| compound | space group | system | functional | mean distance to the nearest neighbour [Å] | distance between the film's outermost nuclei [Å] | shortest distance between two atoms [Å] |
|---|---|---|---|---|---|---|
| MgPd4Sn2 | R-3m | (0001) surface, 14.5 Å film | DFT-r2SCAN | 2.650 | 12.28 | 2.549 |
| PtPd5 | P-6m2, no. 187 | (11-20) surface, slab thickness = 8.2 Å | DFT-r2SCAN | 2.651 | 6.774 | 2.588 |
| Au3Ag2In | Pmmn, no. 59 | (1 0 0) surface, slab thickness = 9.6 Å | DFT-r2SCAN | 2.865 | 7.805 | 2.850 |
| Ru2CoAl2 | I4/mmm, no. 139 | (1 0 1) surface, slab thickness = 9.0 Å | DFT-r2SCAN | 2.498 | 8.062 | 2.426 |